Q: What does r²SCAN + SOC give for electrons in TiFe (space group Pm-3m) (remark: The undoped crystal's own electrons and holes change the coefficient by 10 μV/K or more up to 10²¹ per cm³ at 300 K, up to 10²¹ at 600 K and up to 10²¹ at 900 K, and the second set's often at heavier doping and lower temperature too. Those values, of which some even have their sign reversed, hang on the overlap, and on giving electrons and holes the same relaxation time. HSE06 gives these bands no gap)?
A: The S at carrier concentration 1e+18 cm⁻³ and T = 300 K is 4 μV K⁻¹, the S at carrier concentration 1e+19 cm⁻³ and T = 300 K is 4 μV K⁻¹, the S at carrier concentration 1e+20 cm⁻³ and T = 300 K is 4 μV K⁻¹ and the S at carrier concentration 1e+21 cm⁻³ and T = 300 K is 4 μV K⁻¹.

Q: What does HSE06 + SOC give for CB electrons in tetragonal Al3CuP2Se2 (space group P-4m2, No. 115)?
A: The S at carrier concentration 1e+18 cm⁻³ and T = 300 K is -465 μV K⁻¹, the S at carrier concentration 1e+19 cm⁻³ and T = 300 K is -269 μV K⁻¹, the S at carrier concentration 1e+20 cm⁻³ and T = 300 K is -103 μV K⁻¹ and the S at carrier concentration 1e+21 cm⁻³ and T = 300 K is -28 μV K⁻¹.

Q: What does HSE06 + SOC give for free holes in monoclinic LiLa2NbO6 (lithium lanthanum niobium oxide) (space group P21/c, No. 14)?
A: The S at carrier concentration 1e+18 cm⁻³ and T = 300 K is 770 μV K⁻¹, the S at carrier concentration 1e+19 cm⁻³ and T = 300 K is 572 μV K⁻¹, the S at carrier concentration 1e+20 cm⁻³ and T = 300 K is 374 μV K⁻¹ and the S at carrier concentration 1e+21 cm⁻³ and T = 300 K is 179 μV K⁻¹.

Task: estimate the r²SCAN + SOC result for CB electrons in tetragonal OTeZr (space group P4/nmm, No. 129) (remark: The undoped crystal's own electrons and holes change the coefficient by 10 μV/K or more up to 10¹⁸ per cm³ at 600 K and up to 10²⁰ at 900 K, and the second set's often at heavier doping and lower temperature too. Those values, of which some even have their sign reversed, hang on the gap, and on giving electrons and holes the same relaxation time. r2SCAN usually makes a gap too narrow. HSE06 gives these bands a gap of 1.03 eV).
Answer: S at carrier concentration 1e+18 cm⁻³ and T = 300 K -640 μV K⁻¹, S at carrier concentration 1e+19 cm⁻³ and T = 300 K -443 μV K⁻¹, S at carrier concentration 1e+20 cm⁻³ and T = 300 K -250 μV K⁻¹ and S at carrier concentration 1e+21 cm⁻³ and T = 300 K -95 μV K⁻¹